DFT results

With hybrid DFT (HSE06), we obtain for Li$_3$Sc$_3$HfS$_8$ (R-3m, #166) a calculated electronic band gap of 2.32 eV.

Calculations on Sc$_4$NCl$_6$ (Pbam, #55) with DFT (r2SCAN) yield a calculated electronic band gap of 0.00 eV.

Calculations on NiCl2·2H2O (C2/m) with hybrid DFT (HSE06) yield a calculated electronic band gap of 4.42 eV.

Calculations on KYMnS$_3$ (Cmcm, #63) with hybrid DFT (HSE06) yield a calculated electronic band gap of 3.08 eV.

Calculations on CaPd$_4$In$_2$Sn (R-3m, #166) with hybrid DFT (HSE06) yield a calculated electronic band gap of 0.00 eV.

Calculations on zirconium(IV) oxide (P4$_2$/nmc, #137) with hybrid DFT (HSE06) yield a calculated electronic band gap of 5.71 eV. As measured, it has a band gap of 5.8 eV (tetragonal).

With hybrid DFT (HSE06), we obtain for CoAl$_4$B$_2$O$_{10}$ (P2$_1$/c, #14) a calculated electronic band gap of 4.83 eV.

With hybrid DFT (HSE06), we obtain for Na$_2$BaPa$_2$O$_7$ (I4/mmm, #139) a calculated electronic band gap of 5.12 eV.

Calculations on MgCd$_3$Cl$_8$ (R-3m, #166) with r2SCAN+rVV10 yield a calculated electronic band gap of 4.30 eV.

Calculations on Ce2AsBr2 (P-3m1) with hybrid DFT (HSE06) yield a calculated electronic band gap of 0.00 eV.

With hybrid DFT (HSE06), we obtain for MgW$_4$O$_{12}$ (P-42m, #111) a calculated electronic band gap of 0.00 eV.

With hybrid DFT (HSE06), we obtain for CsTl2AsO4 (Imm2) a calculated electronic band gap of 3.71 eV.

With hybrid DFT (HSE06), we obtain for Cs2CeCo2O6 (R-3m, #166) a calculated electronic band gap of 3.31 eV.

With r2SCAN+U+rVV10, we obtain for Rb$_2$WI$_2$Br$_4$ (I4/mmm, #139) a calculated electronic band gap of 1.34 eV.

Calculations on SrUSn2S6 (R3) with hybrid DFT (HSE06) yield a calculated electronic band gap of 1.31 eV.

Calculations on BiRu$_2$O$_7$ (I2$_1$2$_1$2$_1$, #24) with DFT (r2SCAN) yield a calculated electronic band gap of 0.00 eV.